DFT results

When an ordered monolayer of the phosphonic acid C11H25O3P (R-PO(OH)2 → RPO3H* + H*, R = undecyl, H* on a surface anion) on clean wurtzite ZnO(101̄0) slab is calculated with r2SCAN+rVV10 on rev-vdW-DF2 geometries (remark: not checked against measurements; a small difference, which magnifies errors; at one density or more, protons moved, so the layer isn't quite the equation's product), the incremental reaction energy per added molecule (2.39 → 2.98 nm⁻², negative if exothermic) is -4.1 eV.